Computed values

* trigonal InAlPSb [#156]: RPA@r2SCAN ΔEf -0.28 eV atom⁻¹
* trigonal InBi4Se7 [#164]: LDA (remark: doubtful: it includes the strain energy of another functional's geometry) ΔEf -0.32 eV atom⁻¹
* tetragonal HfTiAg [#129]: MACE-MPA-0 (machine-learned potential) ΔEf -0.01 eV atom⁻¹
* monoclinic Ga4Se3S [#8], ordering with Cm symmetry, 44% of pairs unlike: r2SCAN+D3(BJ)-ATM ΔEf -0.72 eV atom⁻¹
* BeCd3TeSe3 [R3m]: HSE ΔEf -0.68 eV atom⁻¹
* LiZn2ScO4 [Ama2]: GGA-PBEsol ΔEf -2.18 eV atom⁻¹
* Ru2FeAl [Fm-3m]: r²SCAN (remark: not the ground state) ΔEf -0.38 eV atom⁻¹
* In5N2As2Sb [R3m]: vdW-DF-cx (remark: doubtful: it includes the strain energy of another functional's geometry) ΔEf 0.10 eV atom⁻¹
* trigonal Y2InGaC2O2 [#156]: r²SCAN ΔEf -1.46 eV atom⁻¹
* trigonal TiPt2Se5Te [#156]: HSE (remark: doubtful: it includes the strain energy of another functional's geometry) ΔEf -0.64 eV atom⁻¹
* PbGeBr4 [P2/m]: HSE (remark: doubtful: it includes the strain energy of another functional's geometry) ΔEf -0.81 eV atom⁻¹
* Sc4PdNi3 [R-3m]: RPA@r2SCAN ΔEf -0.58 eV atom⁻¹
* trigonal VNb2CN2 [#164]: AM05 (remark: doubtful: it includes the strain energy of another functional's geometry) ΔEf -1.06 eV atom⁻¹
* triclinic SrAu2BiF8 [#2]: SevenNet-l3i5 (machine-learned potential) ΔEf -2.08 eV atom⁻¹
* tetragonal YScCu2O2Se2 [#99]: HSE (remark: doubtful: it includes the strain energy of another functional's geometry) ΔEf -2.11 eV atom⁻¹
* tetragonal CaCo2As2 [#139]: PET-OMat-S (machine-learned potential) ΔEf -0.60 eV atom⁻¹
* monoclinic Zr2WCo3AlGe2 [#6]: r²SCAN (remark: doubtful) ΔEf -0.32 eV atom⁻¹
* monoclinic BaBi2 [#12]: r²SCAN ΔEf -0.72 eV atom⁻¹
* orthorhombic ScPt2Pb [#63]: WC (remark: doubtful: it includes the strain energy of another functional's geometry) ΔEf -0.77 eV atom⁻¹
* monoclinic MnPt2 [#12]: SevenNet-0 (machine-learned potential) ΔEf -0.30 eV atom⁻¹
* rhombohedral Si7C5Ge2 [#160]: HSE (remark: doubtful: it includes the strain energy of another functional's geometry) ΔEf 0.10 eV atom⁻¹
* IrAsS [Pmn21]: RPA@r2SCAN ΔEf -0.69 eV atom⁻¹
* tetragonal Pt2Cu3 [#139]: PET-MAD-S 1.6 (machine-learned potential) ΔEf -0.14 eV atom⁻¹
* orthorhombic Ti4MoCo [#65]: RPA@r2SCAN ΔEf -0.12 eV atom⁻¹